With r²SCAN, we obtain for the C-doped Cu Σ27(115) grain boundary (interstitial site 2) a grain boundary excess volume of 0.531 Å and a specific GB resistivity γ of 0.7017 fΩ m².
With PET-MAD (a learned potential), we obtain for a Σ7 coincidence-site-lattice twist boundary on the (111) plane of copper a grain boundary excess volume of 0.112 Å.
Calculations on Cu Σ13(320) GB + C_i (site 1) + O_i (site 3) + C_Cu (loose site) with r²SCAN yield a grain boundary excess volume of 1.54 Å and a specific GB resistivity γ of 1.804 fΩ m².
With r²SCAN, we obtain for a (20-23) grain boundary in Ru with C in hole 1 a grain boundary excess volume of 0.363 Å and a specific GB resistivity γ of 0.6762 fΩ m².